Computed values

oxygen interstitial defect in a-In-Zn-O, In/Zn = 1/5 (at a site where it rests at charge 0 as a peroxide ion, with O bonded to In at 2.16 Å, In at 2.21 Å, and O bonded to Zn at 1.97 Å, Zn at 2.00 Å) was studied in r2SCAN meta-GGA (remark: a learned potential made the glass; not checked against measurements, and a related check on crystals missed; one site in one model), where its E(0/2−) - E_VBM equals 0.25 eV.